Simulation summary

Task: estimate the ωB97M-V//ωB97X-D3(BJ) result for gaseous In(OEt)3 (name: triethoxoindium) (remark: not checked against measurements).
Answer: vertical ionization energy 9.63 eV, adiabatic ionization energy 8.63 eV, adiabatic electron affinity 1.49 eV and anion vertical detachment energy 2.77 eV

Q: What does r2SCAN-D4//ωB97X-D3(BJ) give for gaseous SbO2Cl (name: chlorodioxoantimony) (remark: not checked against measurements)?
A: The vertical ionization energy is 11.17 eV, the adiabatic ionization energy is 10.83 eV, the vertical electron affinity is 2.02 eV, the adiabatic electron affinity is 3.51 eV and the anion vertical detachment energy is 4.11 eV.

Task: estimate the r2SCAN-D4//ωB97X-D3(BJ) result for gaseous Sn(vinyl)4 (name: tetravinyltin) (remark: not checked against measurements).
Answer: vertical ionization energy 8.68 eV and adiabatic ionization energy 8.19 eV

Q: What does B2GP-PLYP-D3(BJ)//ωB97X-D3(BJ) give for gaseous In(O)H (name: hydridooxoindium) (remark: not checked against measurements)?
A: The vertical ionization energy is 9.44 eV, the adiabatic ionization energy is 9.20 eV, the adiabatic electron affinity is 0.69 eV and the anion vertical detachment energy is 2.14 eV.

Q: What does B2GP-PLYP-D3(BJ)//ωB97X-D3(BJ) give for gaseous ZrF (name: zirconium monofluoride) (remark: a ground state's spin is unsure; spin-contaminated)?
A: The vertical ionization energy is 6.72 eV.

Task: estimate the CCSD(T)//ωB97X-D3(BJ) result for gaseous AlH(nBu) (name: butylhydridoaluminium) (remark: not checked against measurements).
Answer: vertical ionization energy 6.97 eV, vertical electron affinity 0.59 eV, adiabatic electron affinity 1.05 eV and anion vertical detachment energy 1.31 eV

Q: What does r2SCAN-D4//ωB97X-D3(BJ) give for gaseous Fe(CO)5 (name: pentacarbonyliron) (remark: not checked against measurements; the double hybrid and the other functionals disagree)?
A: The vertical ionization energy is 8.72 eV, the adiabatic electron affinity is 1.05 eV and the anion vertical detachment energy is 2.32 eV.

Q: What does CCSD(T)//ωB97X-D3(BJ) give for gaseous MgI(OH) (name: hydroxoiodomagnesium) (remark: not checked against measurements)?
A: The vertical ionization energy is 9.75 eV, the adiabatic ionization energy is 9.46 eV, the vertical electron affinity is 0.25 eV, the adiabatic electron affinity is 0.82 eV and the anion vertical detachment energy is 1.66 eV.